Calculated properties

Cl on S's site with added H near the interface of amorphous HfO2 on monolayer MoS2, 1.3 Å from interface 1 in monolayer MoS2
functional: TASK
remark: one site in one model; the same calculation in HSE06 missed its lab check
E_t − E_V (+2/+1, ML MoS2): 1.53 eV